1. Sr2HfSnO6 (I4/m, #87), (100)-oriented surface, t_film = 8.5 Å: MACE-MPA-0+D3(BJ) (machine-learned potential) surface energy per unit area 1.53 J m⁻²
2. layered LiTiO2 (R-3m, #166), (11-20)-oriented surface, t_film = 7.2 Å: MACE-MPA-0 (machine-learned potential) surface energy per unit area 1.20 J m⁻²
3. LiBe2PbGe (P4/nmm, #129), (100)-oriented surface, t_film = 5.9 Å: PBEsol (remark: doubtful: it includes the strain energy of another functional's geometry) surface energy per unit area 0.58 J m⁻²
4. SrBi3 (Pm-3m), (111) surface, 5.8 Å film: SevenNet-0 (machine-learned potential) surface energy per unit area 0.23 J m⁻²